compound & space group & case & theory & remark & result \\
\hline
TaZn$_{2}$ & #139 & - & PET-OMAD-S (machine-learned potential) & without LO-TO splitting & maximum zone-center phonon frequency (no LO-TO splitting) 211 cm-1 \\
AgCu$_{2}$I$_{4}$ & #111 & - & PET-MAD-S 1.6 (machine-learned potential) & - & arithmetic mean of the Voigt and Reuss shear moduli 8.12 GPa; E$_{VRH}$ 21.71 GPa; elastic stiffness c11 30.51 GPa; elastic stiffness c12 20.91 GPa; elastic stiffness c13 18.27 GPa; elastic stiffness c33 25.98 GPa \\
V$_{2}$Al$_{3}$ & #12 & +2% [001] uniaxial strain & GGA-PBEsol & - & DOS near E$_{F}$ (about ±0.2 eV) 0.428 states/eV per atom; ΔE vs. the undeformed cell 2.974 meV atom⁻¹; applied uniaxial stress (σ > 0 for tension) 3.341 GPa \\
MgSc$_{3}$O & #221 & - & r²SCAN & - & lowest zone-center optical phonon frequency (negative if imaginary) 208.2 cm-1 \\
Ta$_{2}$Ge$_{3}$ & #139 & - & GGA-PBEsol & - & lowest zone-center optical phonon frequency (negative if imaginary) 81.61 cm-1; ab-plane electron-phonon resistivity at 300 K 60.01 uOhm cm; phonon resistivity ρ$_{ph}$ parallel to c at T = 300 K 24.02 uOhm cm; electron-phonon interaction constant lambda 0.681; electronic mean free path at T = 300 K 4.346 nm \\
hexagonal-diamond germanium & #194 & +1.5% [1$\bar{1}$00] uniaxial strain & GFN1-xTB (tight binding) & - & calculated band gap 0.0 eV \\
InGa$_{3}$Te$_{2}$S$_{2}$ & #156 & - & optPBE-vdW & - & volume per atom 29 Å³ per atom \\
Ni$_{2}$Se & #63 & - & PBEsol+DMFT & - & long-time d-shell moment in the paramagnet (maximum over sites) 0.169 μ_B; largest instantaneous d-shell magnetic moment 1.038 μ_B; QP mass enhancement 1.580 \\
B$_{2}$NP & #31 & under an applied pressure of 3 GPa & EV93 & - & calculated band gap 0.5 eV \\
SrNiGe$_{3}$ & #107 & - & r²SCAN & - & ρ$_{0}$ × λ (∥ c) 20.32 10⁻¹⁶ Ω m² \\
AlIn3Se4 & Pm-3m & - & GGA-PBEsol & - & DOS near E$_{F}$ (about ±0.4 eV) 0.463 states/eV per atom; arithmetic mean of the Voigt and Reuss shear moduli 11.80 GPa; E$_{VRH}$ 33.27 GPa; highest Γ-point phonon frequency of the simulation cell 153.7 cm-1; Poisson's ratio (Voigt–Reuss–Hill average) 0.410; aggregate compressional wave velocity V$_{P}$ 3.568 km/s \\
Mn2AlGe & I4mm & - & HSE06 & - & mean Fermi speed 3.675 10⁵ m/s \\